We ran r2SCAN on PdPtSi (space group I-4m2) and found that its N(E) within ~0.4 eV of E<sub>F</sub> is 0.398 states/eV per atom. We ran r2SCAN on a (11-20)-oriented surface of Al<sub>2</sub>AuCoIn<sub>2</sub> (space group R-3m) (4.2 Å thin film) and found that its theoretical bandgap is 0.00 eV. We ran LDA on the (100) surface of TaMn (space group Cmmm) (11.1 Å film) and found that its total magnetic moment per atom is 0.66 μ_B/atom. In the lab, TaN (phase not stated) shows a work function of 4.3 eV (film, approximate, gate metal). When the (11-20) surface of θ-TaN (space group P-6m2) (8.8 Å film) is calculated with PBEsol, the WF is 4.50 eV. We ran PBEsol on a substitutional W atom (WRe) in hcp Re (space group P6<sub>3</sub>/mmc) (substituted fraction x = 1/36) and found that its energy of substitution is 0.54 eV. When AlCoFe<sub>3</sub> (space group Cm) is calculated with PBE, the V/N is 11.8 Å³/atom. We ran PBEsol on the (001) surface of theta-Al2O3 (space group C2/m) (16.4 Å film) and found that its VBM depth below vacuum is 6.63 eV. We ran EAM (force field) on a (0001)-oriented surface of Al<sub>2</sub>Cu (space group P-3m1) (18.7 Å thin film) and found that its surface energy per unit area is 1.01 J m-2.